Calculated properties

Pb substituting for In (site 1 of 3) in Ag3In2GaSe6 (space group C2) (1 in 4) was studied in r2SCAN meta-GGA, where its lattice parameter a equals 8.631 angstrom, its length of lattice vector b equals 11.79 angstrom, its lattice constant c equals 13.68 angstrom, its average of the 4 shortest interatomic distances from the doping site equals 2.821 angstrom and its relative variation of the volume per atom equals 1.906 %.
Selenium incorporated on the copper sublattice (Se_Cu) (site 2 of 2) in kesterite-type copper zinc germanium sulfide (1/8 substitution) was studied in r2SCAN meta-GGA, where its lattice parameter a equals 5.368 angstrom, its lattice constant c equals 10.57 angstrom and its relative variation of the volume per atom equals 2.746 %.
Lead incorporated on the bismuth sublattice (Pb_Bi) (8-fold site) in Bi₅La₃Mg (space group P6₃/mcm) (1/20 substitution) was studied in r2SCAN meta-GGA, where its lattice parameter a equals 9.844 angstrom, its lattice constant c equals 6.626 angstrom, its average of the 8 shortest interatomic distances from the doping site equals 3.566 angstrom and its relative variation of the volume per atom equals 0.327 %.
Cd substituting for Na in Na2MgH4Se2O10 (space group P-1) (1 in 4) was studied in r2SCAN meta-GGA, where its lattice parameter a equals 5.580 angstrom, its length of lattice vector b equals 5.841 angstrom, its lattice constant c equals 7.304 angstrom, its average of the 11 shortest interatomic distances from the doping site equals 2.659 angstrom and its relative variation of the volume per atom equals 0.568 %.
Co₂La₃Si₂N₃ (space group I4/mmm) was studied in r2SCAN meta-GGA, where its lattice parameter a equals 3.809 angstrom, its lattice constant c equals 21.79 angstrom, its ρ equals 6.650 g/cm³, its ⟨dNN⟩ equals 2.199 angstrom and its shortest interatomic contact equals 1.772 angstrom.
Mo₄VGe₃ (space group I4/mcm) was studied in r2SCAN meta-GGA, where its lattice parameter a equals 9.815 angstrom, its lattice constant c equals 4.882 angstrom, its ρ equals 9.217 g/cm³, its ⟨dNN⟩ equals 2.547 angstrom and its shortest interatomic contact equals 2.441 angstrom.
YFe2Ga2C (space group P4/mmm) was studied in r2SCAN meta-GGA, where its lattice parameter a equals 3.833 angstrom and its lattice constant c equals 5.498 angstrom.
Within r2SCAN meta-GGA, cobalt incorporated on the copper sublattice (Co_Cu) in CuSr₂O₂At (space group R3̄m) (1/4 substitution) is found to have a lattice parameter a of 4.140 angstrom, a lattice constant c of 29.91 angstrom, an average of the 2 shortest interatomic distances from the doping site of 1.768 angstrom and a relative variation of the volume per atom of 0.079 %.